HSE06+SOC predicts that hole transport in chalcopyrite CdSiAs₂ has a largest ratio of power factor to scattering time at 300 K of 11 ×10¹⁰ W/(m K² s), a largest ratio of power factor to scattering time at 600 K of 35 ×10¹⁰ W/(m K² s) and a largest ratio of power factor to scattering time at 900 K of 55 ×10¹⁰ W/(m K² s).

HSE06+SOC predicts that conduction electrons in rhombohedral CdInSbSe [R3m] has a highest power factor normalised by the relaxation time at 600 K with a Seebeck coefficient of magnitude no less than 100 microvolts per K of 2.6 ×10¹⁰ W/(m K² s) and a highest power factor normalised by the relaxation time at 900 K with a Seebeck coefficient of magnitude no less than 100 microvolts per K of 5.3 ×10¹⁰ W/(m K² s).

r2SCAN+SOC predicts that conduction electrons in monoclinic SrBiCuSe₃ [P2₁/m] (remark: The undoped crystal's own electrons and holes change the coefficient by 10 μV/K or more up to 10¹⁹ per cm³ at 600 K and up to 10²⁰ at 900 K, and the second set's often at heavier doping and lower temperature too. Those values hang on the gap, and on giving electrons and holes the same relaxation time. r2SCAN usually makes a gap too narrow. HSE06 gives these bands a gap of 0.93 eV) has a largest ratio of power factor to scattering time at 300 K of 6.5 ×10¹⁰ W/(m K² s), a largest ratio of power factor to scattering time at 600 K of 11 ×10¹⁰ W/(m K² s) and a largest ratio of power factor to scattering time at 900 K of 14 ×10¹⁰ W/(m K² s).

HSE06+SOC predicts that hole transport in trigonal Pd₃P₂S₈ [P3̄m1] has a largest ratio of power factor to scattering time at 300 K of 8.4 ×10¹⁰ W/(m K² s), a largest ratio of power factor to scattering time at 600 K of 19 ×10¹⁰ W/(m K² s) and a largest ratio of power factor to scattering time at 900 K of 26 ×10¹⁰ W/(m K² s).